First-principles data

With r²SCAN, we obtain for a (151)-oriented Sn7Ni2Gd2Ca surface (#65) (remark: on (151), next to Gd and Ni) an energy of H2's fragments side by side in r2SCAN of -0.06 eV.